Au/Pd(100) (ε = +2%, T = 365 K, F = 0.2 ML/s) by PBE barriers and bonds in kinetic Monte Carlo -> log₁₀ of the island number density in cm⁻² 12.67, fraction of the seed layer still exposed at 1 ML 2.53 %
bismuth oxytelluride (Bi2O2Te) in #139 by r²SCAN -> calculated Eg 0.1 eV
crystal of MoSe2 grown at anion share 0.8 and a temperature of 900 °C, with niobium doping of 10^20.6 per cm³ by r2SCAN (remark: an upper limit) -> log₁₀ of the concentration of compensating charges in cm⁻³ 12
NiMoB(210) surface in #62 by RPBE -> C adsorption energy (RPBE) 1.88 eV, O adsorption energy (RPBE) -1.11 eV, ΔE_C* − ΔE_O* (RPBE) 2.99 eV